formula; case; theory; remark; binding energy per adsorbed H2O relative to the pristine film (negative for favorable binding) [eV]
slab model of the orthorhombic Pca21 HfO2 (101) surface (free-standing, 8 cation layers); c-axis polarization, 1 H2O added to each side of the slab, in-plane cell area 36 Å²; LDA on r2SCAN+rVV10 geometries; "the same calculation in r2SCAN+rVV10 missed its lab check; includes the effect of the field from its faces' net charge; it may have no barrier to the lower form; only metastable"; -2.628